* α-cristobalite SiO$_2$(101) with 4.9 Q³ silanols/nm², O atom (in C3H9O4Si; bonded to O and Si) of the adsorbed product of the step O-SiHMe(OEt)* + O3 → O-SiH(OEt)(OOOMe)* (earlier: SiHMe(OEt)2 binds at O-H and loses OEt as EtOH), adsorbate coverage of 0.61 per nm²: r²SCAN on r²SCAN+rVV10 geometries (remark: the product may have lower forms; less sure, as electrons probably drifted into a level that the hole pulls down) Q$_{Bader}$ of O (final state, incl. core-hole charge) -0.49 e, screening electrons gained by the adsorbate with the core hole (Bader count, which overstates charge transfer) 0.08
* m-ZrO$_2$, Y substitutional on Zr paired with a vacancy on the O sublattice, charge state +1, at the O site coordinated by 3 Zr at 2.05–2.16 Å: r2SCAN meta-GGA Bader atomic charge at a single O site (distance to defect centre: 4.1 Å) -1.36 e, Bader atomic charge at a single Zr site (distance to defect centre: 4.4 Å) 2.66 e, Bader atomic charge at a single O site (distance to defect centre: 4.6 Å) -1.34 e, Bader atomic charge at a single O site (distance to defect centre: 5.2 Å) -1.34 e, Bader atomic charge at a single Zr site (distance to defect centre: 5.3 Å) 2.66 e
* Ge(100)-(2×1) with every dimer capped by one OH and one H, the OH groups aligned on one side of the row, O atom (in HO4Ru; bonded to Ru) of reacted RuO4 (turned into HO4Ru (with H from the slab, on Ge)), adsorbate coverage of 0.78 per nm²: r²SCAN on r²SCAN+rVV10 geometries (remark: other products may be lower; less sure, as electrons probably drifted into a level that the hole pulls down) Q$_{Bader}$ of O (final state, incl. core-hole charge) -0.41 e, screening electrons gained by the adsorbate with the core hole (Bader count, which overstates charge transfer) 0.39
* hydroxylated hexagonal La$_2$O$_3$(0001) (10.0 OH/nm²), surface O atom (bonded to 3 La, and to Al of the adsorbate; 0.3 Å below the adsorbate-free surface's top heavy atom) beside the adsorbed product of the step O-AlCl2* + H2O → O-AlCl(OH)* + HCl (earlier: AlCl3 monomer binds at O-H and loses Cl as HCl), adsorbate coverage of 0.83 per nm²: r²SCAN on r²SCAN+rVV10 geometries (remark: one of several forms of this termination; the surface is metastable, as it has a lower form; the product may have lower forms) Q$_{Bader}$ of O (ground state) -1.51 e
* hydroxylated monoclinic HfO2(-111), with 2.3 terminal OH and 2.3 bridging OH per nm², surface O atom (bonded to Hf, and to Si of the adsorbate; 0.1 Å above the adsorbate-free surface's top heavy atom) beside reacted SiMeCl3 (split into CH3Cl2Si (on Hf and O) and Cl (on Hf)), coverage 0.76 per nm²: r²SCAN on r²SCAN+rVV10 geometries (remark: other products may be lower) Q$_{Bader}$ of O (ground state) -1.50 e, Q$_{Bader}$ of O (final state, incl. core-hole charge) -0.86 e
* cubic In$_2$O$_3$, Ga substitutional on In paired with a Zr substitutional on In, Q = +1 e, one In site with CN = 6, d(In–O) = 2.18 Å, the other with CN = 6, d(In–O) = 2.13–2.23 Å: r2SCAN meta-GGA Bader atomic charge at a single O site (distance to defect centre: 0.8 Å) -1.32 e, avg. Bader charge (3 O sites, 2.5 Å from defect center) -1.31 e, Bader atomic charge at a single O site (distance to defect centre: 2.6 Å) -1.29 e, Bader atomic charge at a single In site (distance to defect centre: 2.8 Å) 1.93 e, Bader atomic charge at a single O site (distance to defect centre: 2.9 Å) -1.29 e, avg. Bader charge (2 O sites, 3.0 Å from defect center) -1.31 e
* clean α-Al$_2$O$_3$(0001), surface O atom (bonded to 3 Al, and to Si of the adsorbate; level with the adsorbate-free surface's top heavy atom) beside intact adsorbed SiH2, adsorbate coverage of 0.73 per nm²: r²SCAN on r²SCAN+rVV10 geometries (remark: at best metastable, as a reacted form is lower) Q$_{Bader}$ of O (ground state) -1.69 e, Q$_{Bader}$ of O (final state, incl. core-hole charge) -0.99 e
* antiferrodistortive SrTiO$_3$, Pd substitutional on Ti, charge 0, atom: O with 1 Ti at 1.94 Å, 1 Pd at 1.98 Å and 4 Sr at 2.65 to 2.86 Å, 2.0 Å from the defect: r2SCAN meta-GGA QTAIM atomic charge of O in the ground state -1.17 e, defect-induced change in the Bader charge on oxygen 0.14 e